DFT results

Task: estimate the DD-r²SCAN result for aluminum-site arsenic (AsAl) in w-aluminium nitride (net spin 1 μB at charge +1 and 0 μB at charge 0) (remark: one charge is never the lowest (negative U); one vibration describes it poorly; such values missed their lab check).
Answer: SHR in charge state +1, from the geometry of charge state 0 28, effective mode energy in charge state +1, one-dimensional +1/0 configuration coordinate 49 meV, SHR in charge state 0, from the geometry of charge state +1 28, effective mode energy in charge state 0, one-dimensional +1/0 configuration coordinate 50 meV, luminescence band width at 0 K for capture of an electron by the defect with charge +1 0.38 eV and PL FWHM (0 K, hole capture, initial charge 0) 0.52 eV

Q: What does optB86b-vdW give for a bilayer of GaSe-type Ga2SSe (S-Ga-Ga-Se from the bottom) in AbbA CaaC stacking (sites lettered from the bottom, anions in capitals) (remark: not checked against measurements)?
A: The calculated band gap is 1.66 eV.

Task: estimate the DD-PBE0 on HSE06 geometries result for the magnesium–magnesium complex (MgHf–MgHf) in o-hafnium(IV) oxide (space group #29) (charge -1, spin 1/2, about C1 symmetry, nucleus: Hf with 7 O at 2.04 to 2.30 Å, 2.3 Å from the atom with the most spin) (remark: this charge is never the stable one; the electron may be partly the host's own; the isotropic part lacks core polarization).
Answer: ¹⁷⁷Hf isotropic hyperfine parameter a_iso -6.34 MHz and ¹⁷⁷Hf anisotropic hyperfine parameter b (A∥ = a + 2b) -0.42 MHz

Task: estimate the PBEsol result for the band of the O-H stretch of hydrogen-bonded OH bonded to Ga and In (the lower in wavenumber of 2 such; one mode per cell) at the reacting site after the step O-H* + MoO2Cl2 → O-MoO2Cl* + HCl on amorphous InGaZnO₄ surface with 6.9 OH groups per nm² (1.2 nm² cell) (remark: such values missed their lab check in r2SCAN+rVV10; one small patch, and a learned potential made the glass; the product may have lower forms).
Answer: harmonic normal-mode frequency 3016 cm⁻¹

Task: estimate the BEEF-vdW on rev-vdW-DF2 geometries result for an ordered monolayer of the thiol C18H38S (R-SH → RS* + ½ H2, R = octadecyl) on bare Co(0001) substrate (5.44 molecules per nm², 2 per cell) (remark: not checked against measurements).
Answer: ΔE_rxn per molecule (vs uncoated surface + gas, negative if favourable) -2.34 eV and Φ_bare 5.14 eV

Task: estimate the ωB97M-V/C-PCM//B3LYP-D4 result for the aqueous cleavage of the Ge-O bond of Ge(OGeH3)2(OH)-OGeH3 (a cluster model of GeO2) by water (3 further explicit waters, in pure water, associative path) (remark: this method missed its lab check).
Answer: G(reactant complex) − G(separated reactants) at 25 °C 17.1 kJ mol⁻¹, free energy of TS1 with respect to the isolated reactants at 25 °C (Ge–O formation with 2 H transfers) 60.4 kJ mol⁻¹, Gibbs free energy of the first intermediate (adduct) relative to the separated reactants at 25 °C 31.1 kJ mol⁻¹, ΔG(IM2) relative to isolated reactants (adduct, T = 25 °C) 30.7 kJ mol⁻¹, free energy of the second transition state (Ge–O bond breaking) relative to the isolated reactants at 25 °C 29.4 kJ mol⁻¹ and Gibbs free energy of the product complex relative to the separated reactants at 25 °C 31.5 kJ mol⁻¹

Task: estimate the r²SCAN result for Tiᵢ migration in cubic indium monophosphide (space group #216) (path: the lowest for long-range travel, charge +4) (remark: this method missed its lab check).
Answer: migration energy Em at ΔV/V0 = -1.5% (hydrostatic) 2.230 eV, migration energy Em at ΔV/V0 = +1.5% (hydrostatic) 2.183 eV, minimum hopping barrier among orientations at ε_biaxial = -2% in the (001) plane 2.208 eV, minimum hopping barrier among orientations at ε_biaxial = +2% in the (001) plane 2.151 eV, migration energy at -1% strain under uniaxial stress along [110], most favorable orientation 2.201 eV and migration energy at +1% strain under uniaxial stress along [110], most favorable orientation 2.191 eV

Q: What does harmonic transition-state theory on RPBE//rev-vdW-DF2 give for the H₂O + Cl → HCl + OH reaction with all species adsorbed on Rh(100) (remark: only an estimate, as no saddle converged; a reactant or product has no intact minimum)?
A: The log10 of the site-normalized forward rate constant in s⁻¹ at unit coverages, 200 °C is -3.0, the log10 of the site-normalized forward rate constant in s⁻¹ at unit coverages, 300 °C is -0.2 and the log10 of the site-normalized forward rate constant in s⁻¹ at unit coverages, 400 °C is 1.8.

Task: estimate the PBEsol result for the band of the O-H stretch of OH bonded to Al (2 modes per cell) at the reacting site before the step Al-O-H* + HfCl4 → Al-O-HfCl3* + HCl (earlier: AlMe3 monomer binds at O-H and loses Me as CH4, then H2O replaces the grafted group's Me with OH, releasing CH4 (twice)) on alpha-cristobalite SiO₂ (101) surface carrying 4.9 × 10¹⁴ single silanols/cm² (1.6 nm² cell).
Answer: average interatomic distance in the bonds that stretch 0.967 Å

Q: What does r²SCAN give for an O atom (bonded to 3 Ga at 1.83 to 1.92 Å) (the higher in coupling of 2 such) in Ga₂O₃ in the amorphous state (defect-free, quenched sample 5) (remark: such values missed their lab check; a learned potential made the glass)?
A: The C_Q (e²qQ/h) of ¹⁷O is 6.21 MHz and the EFG asymmetry parameter η is 0.25.

Task: estimate the HSE06 on r²SCAN geometries result for the N PKA in BN (boron nitride) (space group #216) (bonded to 4 B, 184-atom cell at 0 K, kicked along [0.17 -1 0.01], 48° from pointing at a bonded neighbour, on a line that passes 0.6 Å from the N atom 3.6 Å ahead, one trajectory after a recoil of 29.7 eV) (remark: not checked against measurements).
Answer: maximum potential energy along the trajectory relative to the perfect crystal 26.18 eV

Q: What does DD-PBE0 on HSE06 geometries give for La on Zr's site next to Ti on Hf's site in HfZrO4 (space group Pc) (polar orthorhombic phase, Hf and Zr in alternate (001) planes, charge -2, spin 1/2, about C1 symmetry, nucleus: Zr with 7 O at 2.05 to 2.26 Å, 3.47 Å from the atom with the most spin) (remark: not checked against measurements)?
A: The ⁹¹Zr quadrupole coupling constant CQ is 30.3 MHz.

Q: What does LDA give for Hf₀.₅Zr₀.₅O₂ in the antipolar orthorhombic phase, space group Pbca (No. 61) (clamped to the polar phase's (011) plane at -3% biaxial strain, in its own lowest orientation, one quasi-random Hf16Zr16O64 cell) (remark: not checked against measurements)?
A: The relative energy (polar Pca2_1 film = 0) is -16.8 meV per formula unit.

Q: What does RPBE//rev-vdW-DF2 give for MoO₂Cl₂* on Si-terminated Mo₃Si(110) precovered with 17.7 Si*/nm² (1.35 nm² cell) (remark: the same calculation in rev-vdW-DF2 missed its lab check on clean surfaces; the surface itself rearranges; the layer rearranges into a higher form than its reference, and a lower one may exist; an adsorbed state may be short-lived; the search may have missed a lower arrangement of the layer)?
A: The adsorption energy E_ads (negative = bound) is -1.04 eV.

Q: What does ωB97M-V/SMD//B3LYP-D4 with no outer waters give for aqueous [Cu(H2PO4)2(H2O)]⁻ (trigonal planar, singlet, ligand bound by 2 phosphoryl O, protonated at phosphoryl O ×4; ligand, in any protonation state: phosphate)?
A: The E_HOMO is -8.611 eV, the lowest unoccupied MO energy (orbital may be spatially diffuse) is 0.594 eV, the solvation free energy (continuum model) is -318.8 kJ mol⁻¹ and the dipole moment in the center-of-mass frame is 12.14 D.

Task: estimate the r²SCAN result for the vacancy–carbon complex (V_Al–Cᵢ) in ReAl₆ (space group #63) (vacancy on the 8g Al site) (remark: not checked against measurements).
Answer: E_f − E_f,min for C sites, Al-rich limit bounded by zero native defect formation energy 2.87 eV, E_f − E_f,min for C sites, Re-rich limit bounded by zero native defect formation energy 1.46 eV and defect formation energy relative to the lowest-energy C site, with chemical potentials halfway between their extremes 1.69 eV